Calculated properties

| Formula | System | Theory | Remark | Result |
|---|---|---|---|---|
| SiCl4 on Si(100)-(2×1) where every dimer carries one OH on one atom and one H on the other, the OH always on the same side of the row | undissociated, 0.85 molecules/nm² | r2SCAN+rVV10 | not checked against measurements | adsorption energy (negative if bound) -0.36 eV |
| m-HfO2 | hafnium-site tantalum (Ta(Hf)), charge 0, spin 1/2, about C1 symmetry, nucleus: Hf with 7 O at 2.04 to 2.24 Å, 3.42 Å from the atom with the most spin | DD-PBE0 on HSE06 geometries | hardly checked against measurements for such a metal; the isotropic part lacks core polarization | isotropic ¹⁷⁷Hf hyperfine coupling a 23.6 MHz; axial ¹⁷⁷Hf hyperfine coupling b (A∥ = a + 2b) -0.45 MHz |
| rutile TiO2 with 3 Sc for Ti and 1 interstitial Sc in 12 formula units | lowest arrangement found, stress-free, space group P1, the ideal rutile cell's axes a ≤ b | r2SCAN+rVV10 | not checked against measurements; the rutile cell can't hold a distortion that may lower it; undoped rutile TiO2 comes out much too soft; includes local shifts around the defects | mean polar displacement of Ti along a 0.011 Å; mean polar displacement of Ti along b 0.042 Å; mean polar displacement of Ti along c 0.030 Å; ionic polarization from formal charges 8.5 μC/cm² |
| gas-phase dissociative ionization e⁻ + RhCp(CO)(N2) → RhCp(CO)⁺ + N2 + 2 e⁻ | - | ωB97M-V//ωB97X-D3(BJ) | not checked against measurements | thermochemical threshold energy at 0 K 7.68 eV |